ordered AlSb$_{0.75}$As$_{0.25}$ in No. 215, F interstitial defect, chemically ordered alloy by r²SCAN+rVV10 → Q$_{Bader}$(F), q = +1 -0.91 e, Q$_{Bader}$(F), q = -1 -1.00 e
ferroelectric o-phase (Pca21) Hf$_{0.5}$Zr$_{0.5}$O$_2$ (001) layer between two grounded Ti-terminated TiN (111) contacts, 8 cation planes thick, ordered alloy, rock-salt TiN strained to fit the film, abrupt single-domain model, polarization counted from cubic fluorite, with Nb in place of the metal of the electrode's first plane at its top interface by PBEsol on r²SCAN+rVV10 geometries (remark: not checked against measurements) → change in mean electron barrier of both interfaces on polarization reversal (P$_{up}$ − P$_{down}$) 0.63 eV, [E(P↑) − E(P↓)]/A -0.33 J/m²
Si/Ce co-doped orthorhombic Pbcn HfO$_2$ with 6.25% Si and 6.25% Ce on the cation sites, stress-free, Hf$_{28}$Si$_2$Ce$_2$O$_{64}$ SQS supercell, one configuration by PBEsol (remark: not checked against measurements) → shortest pseudocubic lattice parameter 4.942 Å, intermediate pseudocubic lattice parameter 5.136 Å, long-axis lattice parameter of the pseudocubic cell 5.610 Å
m-zirconium oxide, complex of a N substitutional on O and a Si substitutional on Zr, charge +2, spin 1/2, on the O site with 3 Zr at a mean 2.09 Å, about C1 symmetry, nucleus: Si with 4 O at 1.71 to 1.79 Å and 1 N at 1.84 Å, part of the defect, 1.84 Å from the atom with the most spin by PBEsol on HSE06 geometries (remark: the isotropic part lacks core polarization) → ²⁹Si Fermi contact term 19.7 MHz, ²⁹Si anisotropic HFCC A$_{aniso}$ (A∥ = A$_{iso}$ + 2A_aniso) -0.86 MHz
A-lanthanum(III) oxide, complex of a Hf substitutional on La and a missing O atom, charge -3, spin 1, on the O site with 4 La at a mean 2.39 Å, about Cs symmetry, nucleus: La with 7 O at 2.39 to 2.82 Å, 6.58 Å from the atom with the most spin by HSE06 (remark: the ground state is unsure) → net unpaired spin inside the atomic Voronoi polyhedron -0.010 electrons, PAW-sphere p spin population of the atom -0.001 electrons, atomic d spin population ρ$_d$ (PAW sphere) -0.005 electrons
amorphous Ga-Zn oxide (Ga:Zn = 2:1), O atom (neighbours Ga at 1.83 Å (which has 4 O), Ga at 1.90 Å (3 O), Zn at 2.09 Å (4 O); 2.79 Å from the defect) at interstitial H (charge -1; as H on metal; nearest metals Ga at 1.6 Å, Ga at 2.7 Å, Zn at 3.0 Å, Zn at 3.0 Å and Ga at 3.1 Å) by r²SCAN (remark: such values missed their lab check; a learned potential made the glass; usually not the lowest form at this charge) → C_Q(¹⁷O) 5.32 MHz, asymmetry parameter η of the electric field gradient tensor 0.75
Cl interstitial in amorphous In-Zn-O (In:Zn = 5:1) by HSE06 (relaxed in HSE06) (remark: a learned potential made the glass; not checked against measurements; a lower hop is often missed; one hop doesn't show how mobile it is) → σ(E$_a$) over sites, lowest single hop of Cl, q = -1 0.74 eV
rutile stannic oxide, Hg substitutional on Sn, N↑ − N↓ equivalent to 1 μB at q = -1 and 0 μB at q = -2 by HISS → mass-weighted displacement ΔQ between charge states -1 and -2 1.75 amu^½ Å, largest atomic displacement between the -1 and -2 charge states 0.14 Å
elementary reaction SiH$_2$I$_2$* → SiH$_2$I* + I* on the Si-terminated (111) surface of C54-phase TiSi$_2$ at a preadsorbed F coverage of 15.4 nm⁻², surface cell area 1.36 nm² by harmonic transition-state theory on r²SCAN+rVV10//rev-vdW-DF2 (remark: the same calculation in rev-vdW-DF2 missed its lab check on clean surfaces' barriers; the layer has a lower arrangement that the search missed; the surface itself rearranges; counts from the reactant's rearranged layer; the top may be too high, as its layer is in a higher form than the reactant's; may include a further rebuilding of the surface) → log10 γ (reaction probability per gas-phase collision with the surface, no blocking by the layer, 300 °C) -24.6
initially bare Al(110), then modified (added F: 13.3 per nm²), recoil ejection of F from the surface, kick along the outward normal to the F atom, which has 1 F-Al bond to the surface and is outermost, 0.90 nm² cell at 0 K, one trajectory after a recoil of 9.392 eV by r²SCAN molecular dynamics → ΔE$_{pot}$(t = 59.7 fs) 6.70 eV
clean Mo(100) surface after addition of 20.2 F/nm², recoil ejection of F from the surface, outermost F atom with 1 F-Mo bond to the surface, recoil along the outward surface normal, 0.79 nm² cell, 0 K by r²SCAN (remark: this method missed its lab check on differences between elements' cohesive energies; not converged with the k-mesh) → energy cost of removing a neutral fluorine atom with all atomic positions fixed 5.51 eV
W substituting for Mo at the coincidence interface of tetragonal MoSi$_2$(110) with Ti-terminated TiN(111), one solute per 0.71 nm² of interface, lattice-matched at 4:9 surface cells with a 0.1° twist, mismatch strain of 0.9% and 0.6% taken up by TiN by PBEsol (remark: the same calculation in r2SCAN missed its lab check; an idealized interface, with no sites tried inside the TiN; the conductor would break within itself first) → Rice-Wang change in work of separation per solute atom, solute on the MoSi$_2$ fracture surface (negative if embrittling) 0.06 eV
Zr substituting for Al at the Σ5 (210)[001] symmetric tilt grain boundary in CsCl-type NiAl, 1 Zr per 0.37 nm² of GB, tension ⊥ GB, 0 K, fixed lateral cell, 88-site bicrystal, min. lateral size 5.7 Å, GB–GB distance 14 Å by r²SCAN (remark: not checked against measurements; usually a few % past an instability) → maximum normal stress in a first-principles tensile test 18.7 GPa
CuAu-I ordered In$_{0.5}$Ga$_{0.5}$As, Cr substitutional on Ga, N↑ − N↓ equivalent to 3 μB at q = 0 and 4 μB at q = -1 by HISS → mass-weighted displacement ΔQ between charge states 0 and -1 2.72 amu^½ Å, largest atomic displacement between the 0 and -1 charge states 0.12 Å
Pd2Si in P-62m, Au migration by the vacancy mechanism, on Pd's site, paired with a vacancy of Pd by PBEsol on r²SCAN geometries (remark: not checked against measurements) → vacancy–solute binding energy, positive for attraction 0.04 eV
the reaction Si2H6* → 2 SiH3* on Ni-terminated δ-Ni2Si(100) (axes b < a < c) precovered with 5.7 CO per nm², 1.05 nm² cell by optB88-vdW//rev-vdW-DF2 (remark: not checked against measurements; an adsorbate has partly split; it may split as it lands; the layer rearranges into a higher form than its reference, and a lower one may exist) → reaction energy for separately adsorbed reactants and products -0.83 eV
adsorbed SiH$_3$CH$_3$ on CoSi(100) (mixed Co/Si termination, CH$_2$CHCH$_2$ precoverage 3.4 nm⁻²), surface cell area 1.17 nm² by rev-vdW-DF2 (remark: the layer rearranges into a higher form than its reference, and a lower one may exist) → nearest surface Co distance from adsorbate Si 2.33 Å, nearest surface Co distance from adsorbate H 1.49 Å, d_C–H of the adsorbed species 1.10 Å, d_C–Si of the adsorbed species 1.90 Å, length of the longest Si-H bond within the adsorbed species 1.80 Å
amorphous oxide with a metal composition of In:Ga:Zn = 3:2:1, O atom (neighbours In at 2.02 Å (which has 4 O), In at 2.07 Å (5 O), In at 2.19 Å (5 O); 2.58 Å from the defect) at an O vacancy (charge +2; the missing O was bonded to 4 In; nearest metals In at 2.3 Å, In at 2.5 Å, In at 2.6 Å, In at 2.9 Å and In at 3.2 Å) by r²SCAN with half a core hole (remark: such values missed their lab check; a learned potential made the glass) → chemical shift of the O K absorption edge onset vs. the same atom with the defect absent -0.54 eV, change in oxygen K-edge X-ray absorption centroid energy from that of the same atom without the defect -0.18 eV
amorphous In-Ga oxide (In:Ga = 2:1), O atom (bonded to 2 In and 1 Ga at 1.86 to 2.17 Å), defect-free, quenched sample 3 by r²SCAN with semicore states (remark: such values missed their lab check; a learned potential made the glass) → C_Q(¹⁷O) -4.42 MHz
tetragonal lead titanium oxide, Pd substitutional on Ti by r²SCAN with HSE06 band edges → zero-phonon line for electron capture in charge state -1 1.70 eV, lattice reorganization energy λ (e⁻ capture, initial q = -1) 1.09 eV, mean phonon energy ħω for electron capture at q = -1 50 meV, Huang–Rhys factor S (lower bound, electron capture, q = -1) 21.8, classical activation energy for non-radiative electron capture by a centre of charge -1 0.09 eV
single Sc atom on suspended single-layer InSe with one V_Se in the top face by RPBE on r²SCAN+rVV10 geometries (remark: the same calculation in r2SCAN+rVV10 missed its lab check) → energy at the top of the pass-through barrier, relative to the atom far from the sheet -2.19 eV, energy relative to an adatom on the pristine sheet at the transition state for passing through 0.54 eV
gas-phase dissociative electron attachment e⁻ + As(NEt2)2(OH) → As(NEt2)(OH) + NEt2⁻ by PBE0-D3(BJ)//ωB97X-D3(BJ) (remark: not checked against measurements) → thermochemical threshold E$_{th}$(0 K) 1.78 eV
Cu(111) (clean surface), surface Cu atom (bonded to 9 Cu, and to Ir of the adsorbate; 0.1 Å above the adsorbate-free surface's top heavy atom; one of 4 alike) beside intact adsorbed (1,3-cyclohexadiene)(methylcyclopentadienyl)iridium, at a coverage of 0.67/nm² by PBEsol ΔSCF on r²SCAN+rVV10 geometries (remark: its lab check passed, but had no case like this; partly dissociated, with a bond stretched by over 18%) → BE(Cu 2p3/2) relative to the Fermi edge with single-line experimental calibration 932.44 eV, Cu 2p3/2 core-level shift with respect to the substrate line -0.37 eV
W in Im-3m, free-standing 1.12 nm thick (110) film, 5 atomic layers, with 7 F atoms/nm² adsorbed in an ordered layer on the top face by RPBE on rescaled r²SCAN geometries (remark: not checked against measurements) → [E(slab + n F) − E(slab) − (n/2) E(F$_2$)]/n without ZPE -3.64 eV